Simulation summary

PbIn16Se7S16 in P1, triclinic / HSEsol / theoretical energy gap 2.03 eV
Ni3Ga3Ge2 (10-14) surface in R-3m, rhombohedral, spin polarisation off / r2SCAN / surface energy σ 1.14 J/m2
Sc2Ge in Pnma, orthorhombic / r2SCAN / density 4.46 g/cm^3 / signed distance to the hull of all other phases (positive above) 81 meV atom⁻¹ / cohesive energy per atom 4.71 eV/atom / total DOS at the Fermi energy 0.42 per eV per atom
NiPd5Pt2 in P4/mmm, tetragonal / r2SCAN / magnetic moment per atom 0.46 Bohr magnetons per atom
ZnAu2SnTe4 in I-42m, tetragonal / r2SCAN+rVV10 / magnetic moment per atom 0.00 Bohr magnetons per atom
AgMgInSe3 (010) surface in Cm, monoclinic / the study of adsorption in HSE06+D4 (starting from r2SCAN+rVV10's structures) / energy of adsorption of CO from the D4-corrected HSE06 hybrid functional -0.55 eV
CuBe5 in F-43m, cubic / MS2 / magnetic moment per atom 0.00 Bohr magnetons per atom
RaCu2ThS4 (001) surface in C2/m, monoclinic / r2SCAN (remark: may be polar) / surface energy σ 0.99 J/m2